α-cristobalite SiO2(101) with 4.9 single silanols per nm², reaction Mg-O-H* + GaMe3 → Mg-O-GaMe2* + CH4 (next cycle's ligand exchange; following O-H* + MgCp2 → O-Mg(C5H5)* + CpH and then O-Mg(C5H5)* + H2O → O-Mg(OH)* + CpH; the grafted Mg is bonded to two O and one OH of the surface), 1.63 nm² cell
functional: r2SCAN+rVV10
remark: the starting surface has a lower form; charges from the smooth valence density
atoms-in-molecules (Bader) charge on the reacting oxygen in the activated complex: -1.39 e
atoms-in-molecules (Bader) charge on the reacting hydrogen in the activated complex: 0.45 e
atoms-in-molecules (Bader) charge on the reacting gallium in the activated complex: 1.40 e
atoms-in-molecules (Bader) charge on the reacting carbon in the activated complex: -0.38 e